Calculated properties

When Sn3HfS4Se2Te2 (Cm) is calculated with EV93, the DOS within ~0.4 eV of EF is 0.194 states/eV per atom.
When Cs2SnF6 (cesium hexafluorostannate) (Fm-3m) is calculated with LDA, the me* is 0.71 mₑ.
We ran r2SCAN on InHf3O (Cmcm) ((001)-plane biaxial strain: +1.5%) and found that its first-shell In bond distance (max.) is 3.313 Å and its (001) out-of-plane strain is -1.513 %.
When CuAgBaSb2 (P4/nmm) is calculated with HSE12, the DOS within ~0.2 eV of EF is 0.266 states/eV per atom.